At the RPBE level, atomic F adsorbed on bare C54-TiSi2(001) (coverage 0.64 per nm²) (remark: the thin slab distorts; the surface is metastable, as it has a lower form) shows a shortest bond from adsorbate F to surface Ti of 1.82 Å.

According to vdW-DF2, XeF2 adsorbed at the bare TiN(111) surface terminated by Ti atoms (coverage 1.08 per nm², reacted: split into Xe (on Ti) and 2 × F (on Ti), 2 Xe-F bonds opened) has a shortest bond from adsorbate F to surface Ti of 2.18 Å.

According to r²SCAN+rVV10, HF/Ti(0001), clean surface (coverage 0.84 per nm², reacted: split into F (on Ti) and H (on Ti), 1 F-H bond opened) (remark: the slab's magnetism is unchecked; the slab's magnetism is probably much exaggerated) has a shortest bond from adsorbate F to surface Ti of 2.08 Å and a shortest bond from adsorbate H to surface Ti of 1.97 Å.

At the r²SCAN+rVV10 level, TaF5 adsorbed on the clean anatase TiO2(101) surface (associative (non-dissociative) adsorption at 0.86 nm⁻²) shows a shortest bond from adsorbate F to surface Ti of 2.16 Å, a shortest bond from adsorbate Ta to surface O of 2.01 Å and a largest change in Ta-F bond length on adsorption of 0.173 Å.